DFT results

## CuBaP2O7 (P-1, #2), XPS P 2p3/2 signal
HSE06 hybrid DFT results
core-electron binding energy (CEBE) measured from the VB top: 130.24 eV

## G-type lanthanum disilicate
r2SCAN meta-GGA results
root mean square displacement (RMSD) of O along the crystallographic a axis at 298 K: 0.105 Å
u_rms(O) along b at 298 K: 0.102 Å
rms vibrational amplitude of oxygen in the c direction at 298 K: 0.096 Å

## Hf2N2S (Immm)
r2SCAN meta-GGA results
calculated minimum direct band gap: 2.48 eV
calculated band gap including spin-orbit coupling: 2.48 eV

## thallium(I) oxalate (P2_1/c, #14), electrons in the conduction band
r²SCAN+SOC results
Seebeck coefficient at 600 K and a carrier concentration of 1e+18 cm⁻³: -730 μV K⁻¹
Seebeck coefficient at 600 K and a carrier concentration of 1e+19 cm⁻³: -532 μV K⁻¹
Seebeck coefficient at 600 K and a carrier concentration of 1e+20 cm⁻³: -336 μV K⁻¹
Seebeck coefficient at 600 K and a carrier concentration of 1e+21 cm⁻³: -150 μV K⁻¹

## SmKCs2Cl6 (Fm-3m, #225), electrons in the conduction band
HSE06 hybrid DFT results
Seebeck coefficient at 900 K and a carrier concentration of 1e+18 cm⁻³: -786 μV K⁻¹
Seebeck coefficient at 900 K and a carrier concentration of 1e+19 cm⁻³: -587 μV K⁻¹
Seebeck coefficient at 900 K and a carrier concentration of 1e+20 cm⁻³: -389 μV K⁻¹
Seebeck coefficient at 900 K and a carrier concentration of 1e+21 cm⁻³: -194 μV K⁻¹

## aluminum tantalate (Pnc2, #30), absolute temperature 600 K
r2SCAN meta-GGA results
50% thermal conductivity accumulation frequency at 100 nm grain size: 90 cm^-1
90% thermal conductivity accumulation frequency at 100 nm grain size: 417 cm^-1

## Sr2HoRuO6 (P21/c), at 300 K
r2SCAN meta-GGA results
lattice thermal conductivity along the a axis within a single 100 nm grain: 2.4 W/m-K
lattice thermal conductivity κL of an individual 100 nm crystallite along the b axis: 2.4 W/m-K
c-axis lattice thermal conductivity of a single 100 nm grain: 2.5 W/m-K

## Ba2GeSe4 (P2_1/m, #11), absolute temperature 300 K
r²SCAN+rVV10 results
lattice thermal conductivity along the a axis within a single 100 nm grain: 0.50 W/m-K
lattice thermal conductivity κL of an individual 100 nm crystallite along the b axis: 0.61 W/m-K
c-axis lattice thermal conductivity of a single 100 nm grain: 0.58 W/m-K

## cristobalite-type boron arsenate (I-4, #82), electrons in the conduction band
r²SCAN+SOC results
Seebeck coefficient at 900 K and a carrier concentration of 1e+18 cm⁻³: -584 μV K⁻¹
Seebeck coefficient at 900 K and a carrier concentration of 1e+19 cm⁻³: -387 μV K⁻¹
Seebeck coefficient at 900 K and a carrier concentration of 1e+20 cm⁻³: -199 μV K⁻¹
Seebeck coefficient at 900 K and a carrier concentration of 1e+21 cm⁻³: -64 μV K⁻¹

## Cu2Y2O2SeS (P4mm, #99)
r2SCAN meta-GGA results
rms vibrational amplitude of yttrium in the c direction at 298 K: 0.080 Å
u_rms of Y perpendicular to c at 298 K: 0.073 Å
rms vibrational amplitude of copper in the c direction at 298 K: 0.145 Å
u_rms of Cu perpendicular to c at 298 K: 0.140 Å
rms vibrational amplitude of oxygen in the c direction at 298 K: 0.091 Å
u_rms of O perpendicular to c at 298 K: 0.072 Å

## BeCsCl3 (C2/m, #12)
r²SCAN+rVV10 results
rms vibrational amplitude of cesium along a single axis at T = 298 K: 0.168 Å
rms vibrational amplitude of beryllium along a single axis at T = 298 K: 0.151 Å
rms vibrational amplitude of chlorine along a single axis at T = 298 K: 0.168 Å

## LiCs2AsO4 (Cmc2_1, #36)
r2SCAN meta-GGA results
highest linear electro-optical (Pockels) coefficient: 2.47 pm/V
largest EO figure of merit n³r: 11.3 pm/V
highest n³r normalized by the relative permittivity in the field direction: 1.48 pm/V